triclinic GeAt4O12 [#2], substitutional chlorine on the oxygen site, chemical potentials from equilibrium with the compound's decomposition products, position 2i, (x, y, z) = (0.16, 0.24, 0.88); r²SCAN with HSE06 band edges; formation energy with Fermi level at valence band top (charge +1) -0.02 eV; formation energy with Fermi level at valence band top (charge 0) 2.47 eV; formation energy with Fermi level at valence band top (charge -1) 4.42 eV
β-RuP4 [P-1], P vacancy, site 2i at 0.27 0.43 0.45, in the growth that favours it most; r²SCAN with HSE06 band edges (remark: further charges may be stable); formation energy with Fermi level at valence band top (charge 0) 3.05 eV; formation energy with Fermi level at valence band top (charge -1) 4.17 eV; formation energy with Fermi level at valence band top (charge -2) 5.70 eV; formation energy with Fermi level at valence band top (charge -3) 7.47 eV
tetragonal Be2TeSe [#122], substitutional arsenic on the selenium site, under the most favorable growth conditions for the defect; r²SCAN with HSE06 band edges; formation energy with Fermi level at valence band top (charge +1) 1.25 eV; formation energy with Fermi level at valence band top (charge 0) 0.85 eV; formation energy with Fermi level at valence band top (charge -1) 1.57 eV
cubic Ba2CaTeO6 [#225], missing oxygen atom, under the most favorable growth conditions for the defect; r²SCAN with HSE06 band edges (remark: further charges may be stable); formation energy with Fermi level at valence band top (charge +2) -2.88 eV; formation energy with Fermi level at valence band top (charge +1) -0.75 eV; formation energy with Fermi level at valence band top (charge 0) 1.61 eV
orthorhombic CaPdP2O7 [#74], oxygen interstitial, under the most favorable growth conditions for the defect; r²SCAN with HSE06 band edges (remark: further charges may be stable); formation energy with Fermi level at valence band top (charge -1) 4.11 eV; formation energy with Fermi level at valence band top (charge -2) 6.66 eV
double perovskite Ba2ScSbO6, scandium-on-antimony antisite, under the most favorable growth conditions for the defect; r²SCAN with HSE06 band edges; formation energy with Fermi level at valence band top (charge -1) 2.76 eV; formation energy with Fermi level at valence band top (charge -2) 3.85 eV
karrooite (MgTi2O5) [#63], magnesium-on-titanium antisite, under the most favorable growth conditions for the defect; r²SCAN with HSE06 band edges; formation energy with Fermi level at valence band top (charge +1) 1.91 eV; formation energy with Fermi level at valence band top (charge -1) 4.88 eV; formation energy with Fermi level at valence band top (charge -2) 6.20 eV
monoclinic Bi2PdZrO6 [#5], substitutional aluminum on the zirconium site, under the most favorable growth conditions for the defect; r²SCAN with HSE06 band edges (remark: further charges may be stable); formation energy with Fermi level at valence band top (charge -1) 1.25 eV